First-principles data

α-cristobalite SiO2(101) with 4.9 single silanols per nm², band of the torsion of CH3 bonded to N (mixed with the skeletal bend at N bonded to two C and Si; one mode per cell) at the reacting site after the step Hf-O-H* + SiH(NMe2)3 → Hf-O-SiH(NMe2)2* + HNMe2 (earlier: HfCl4 binds at O-H and loses Cl as HCl, then H2O replaces the grafted group's Cl with OH, releasing HCl (three times)), 1.6 nm² cell / GGA-PBEsol (remark: such values missed their lab check in r2SCAN+rVV10; the product may have lower forms) / harmonic wavenumber: 275 cm-1